Computed values

DFT-r2SCAN predicts that bismuth replacing magnesium (Bi_{Mg}) in rutile MgF2 has a bismuth Bader net charge at a total defect charge of +2 of 2.58 e, a bismuth Bader net charge at a total defect charge of +1 of 2.29 e, a bismuth Bader net charge at a total defect charge of 0 of 1.62 e, a bismuth Bader net charge at a total defect charge of -1 of 0.90 e, a bismuth Bader net charge at a total defect charge of -2 of 0.18 e and a bismuth Bader net charge at a total defect charge of -3 of -0.55 e.